ZnCoFeCr(110) surface (F-43m) (8.2-Å-thick slab) was studied in PBEsol (remark: doubtful: the result may have an error that comes from the set-up or the analysis), where its maximum spin magnetic moment on a single atom equals 2.540 μ_B.

Within LDA, the (0001) surface of ScInO3 (R-3) (9.7 Å film) is found to have an ionization potential (IP) of 6.66 eV.

A sheet of In2SeS (Cm) (1 layer) was studied in r2SCAN+rVV10, where its E_form equals -0.65 eV atom⁻¹.

Within r2SCAN, AgCuSn (I4/mmm) is found to have a single-crystal elastic constant C33 of 140.5 GPa, a single-crystal elastic constant C44 of 9.21 GPa, a νH of 0.396, a longitudinal sound velocity vl (polycrystalline) of 3.390 km s⁻¹, an aggregate shear-wave velocity VS of 1.408 km s⁻¹ and a Debye characteristic temperature from elastic data of 179.6 K.

ZnGaInO4(11-20) surface (R3m) (8.3-Å-thick slab) was studied in PBEsol, where its ionization potential (IP) equals 6.11 eV.

Within LDA, a neutral H_i center in GaAlN2 (P3m1) (36-site supercell) is found to have a computed maximum gap around the Fermi energy of 2.391 eV and a computed electronic gap between occupied and empty levels of 0.000 eV.

Within PBE+D3(BJ), the (001) surface of rock-salt LaTe (Fm-3m) (6.4 Å film) is found to have a γ_surf of 0.58 J m⁻².

Within revPBE, Al4CuPt (I422) (remark: doubtful) is found to have a DOS near EF (about ±0.2 eV) of 0.391 states/eV per atom.

Within PBE, AuPd (Pm-3m) (remark: doubtful) is found to have a DOS near EF (about ±0.4 eV) of 0.629 states/eV per atom and a ΔE_mix vs. Im-3m Au and Im-3m Pd of -101.8 meV/atom.

Within PBEsol, TiSi3C4(11-20) surface (P3m1) (6.3-Å-thick slab) is found to have a γ_surf of 2.38 J m⁻².

Al2NbCs3C3 (P-62m) was studied in PBE, where its computed VBM–CBM gap equals 0.00 eV.

A neutral Li interstitial in Sr5CdO6 (Pmmm) (24-atom cell) was studied in PBE, where its computed maximum gap around the Fermi energy equals 1.902 eV and its computed electronic gap between occupied and empty levels equals 0.000 eV.